Calculations on As2 Ni4 Pa1 in P4_2/mnm with r2SCAN yield a net moment of 0.00 μB per atom. Calculations on CrTi2V2O8 in P1 with r²SCAN+U yield an energy of formation of -2.78 eV per atom. With r2SCAN, we obtain for CsTa(BO3)2 in R-3m an energy of formation of -2.77 eV per atom. Calculations on Cu1 I1 Pb4 Se4 in P3m1 (wavelength: 248) with HSE06 with independent particles, at long wavelengths yield a long-wave refractive index by independent particles on HSE06's bands of 3.57 and a long-wave birefringence by independent particles on HSE06's bands of 0.048. Calculations on Ge1 O6 Ti2 in Pnnm with r2SCAN yield a static permittivity of 71.2. With phonons alone in r²SCAN, at 300 K, we obtain for Ni1 Rh1 Y2 in Fm-3m (spin-orbit: if heavy) a phonon-limited resistivity at 300 K of 7.84 μΩ cm and a mean free path of electrons at 300 K in r2SCAN, with any correction for spin-orbit coupling of 14.0 nm. Calculations on LiAu2Ge in Fm-3m with r2SCAN yield a net moment of 0.00 μB per atom. With PBEsol, we obtain for Mo1 Si1 Tc2 in P4/mmm a shear modulus of 85 GPa and a Young's modulus of 232 GPa. With r²SCAN with independent particles and G0W0's gap, we obtain for Rb4Re2O9 in P1 (gap: G0W0, wavelength: 470, thickness: 500) a spread of the onset of absorption between polarisations of 0.47 eV, an absorption coefficient at 470 nm of 0.00 per μm, a limiting solar efficiency of a film 500 nm thick of 0.0 %, an electronic permittivity by independent particles of 2.95 and a Abbe number of 38.6. Calculations on As1 In1 Se1 (001) in Pnma with r²SCAN+rVV10 yield a surface energy of 0.19 J/m². Calculations on Cu2 Ni2 Y1 Zn1 in Cmmm with r2SCAN yield an energy of formation of -0.30 eV per atom. Calculations on Sc1 Si1 Te3 in R-3 (temperature: 300) with r²SCAN+rVV10 yield a lattice thermal conductivity in its best direction at 300 K by the Boltzmann equation in r2SCAN of 6.52 W/(m K), a mean lattice thermal conductivity with one isotope of each element at 300 K by the Boltzmann equation in r2SCAN of 4.84 W/(m K), a share of the heat-carrying phonons' scattering that is by four-phonon collisions at 300 K by the Boltzmann equation in r2SCAN of 5.5 %, a free path beyond which half of the heat is carried at 300 K by the Boltzmann equation in r2SCAN of 62.2 nm, a lattice thermal conductivity along a at 300 K by the Boltzmann equation in r2SCAN of 6.52 W/(m K) and a lattice thermal conductivity along b at 300 K by the Boltzmann equation in r2SCAN of 6.52 W/(m K). With r²SCAN+rVV10, we obtain for As3 Cs3 Cu1 Na1 Si1 (20-21) in P-6 a surface energy of 0.46 J/m². With r²SCAN+rVV10, we obtain for Cs4Na2Y2(O2)F10 in Fmmm a density of 4.33 g/cm³, an energy above competing phases of 48 meV/atom and a cohesive energy of 4.73 eV/atom. With r²SCAN+rVV10, we obtain for Hf1 Pt2 S4 in I4_1/a a density of 9.33 g/cm³, an energy above competing phases of 71 meV/atom and a cohesive energy of 5.46 eV/atom. In experiments on InGaO3 (β-Ga2O3 type, C2/m), the band gap is 3.3 eV (approximate). With HSE06, we obtain for InGaO3 II a calculated least direct gap of 3.54 eV and a density of 6.73 g/cm³.